Calculated properties

PbGe2C (space group R3m), -0.8% biaxial strain in the (11-20) plane
functional: DFT (PBEsol)
lattice constant c: 18.96 Å
density: 7.417 g/cm³
mean distance to the nearest neighbour: 2.170 Å
shortest distance from C to its first shell of neighbours: 1.966 Å
longest distance from C to its first shell of neighbours: 1.966 Å
strain normal to the (11-20) plane: 0.455 %